DFT results

Calculations on Hf3Mo2Pd in No. 123 with revTPSS yield a mean density of states in a window of roughly ±0.2 eV centred on E_F of 0.955 states/eV per atom. Calculations on BaSrCuSb2 in No. 36 with LDA yield a mean density of states in a window of roughly ±0.2 eV centred on E_F of 0.618 states/eV per atom. With SOGGA, we obtain for CaPdAgZn in R3m a mean density of states in a window of roughly ±0.2 eV centred on E_F of 0.391 states/eV per atom and a ⟨v_F⟩ of 8.216 10⁵ m/s. Calculations on Nb4CN2 in No. 119 with r²SCAN+D3(BJ)-ATM+SOC yield a mean density of states in a window of roughly ±0.2 eV centred on E_F of 0.449 states/eV per atom. Calculations on TiVW in No. 129 with BLYP yield a mean density of states in a window of roughly ±0.2 eV centred on E_F of 1.491 states/eV per atom. Calculations on CoPtB2 in No. 38 (cell parameters taken from CoNiB2) with rMS-RPBEl yield a mean density of states in a window of roughly ±0.2 eV centred on E_F of 0.337 states/eV per atom and a ⟨v_F⟩ of 5.181 10⁵ m/s. With HSE06, we obtain for BaPt2Zn2 in I4/mmm (+3.38% shear strain between [100] and [001]) a mean density of states in a window of roughly ±0.2 eV centred on E_F of 0.275 states/eV per atom, an energy relative to the unstrained structure of 2.908 meV per atom and a shear stress τ of 1.263 GPa. With HSE06, we obtain for Ta2CuAl in No. 139 a mean density of states in a window of roughly ±0.2 eV centred on E_F of 0.331 states/eV per atom, a ⟨v_F⟩ of 6.341 10⁵ m/s, a modulus of rigidity (Hill average) of 73.76 GPa, an isotropic Young's modulus in the Voigt–Reuss–Hill (VRH) scheme of 193.9 GPa, an elastic constant C11 of 223.2 GPa and an elastic constant C12 of 184.4 GPa.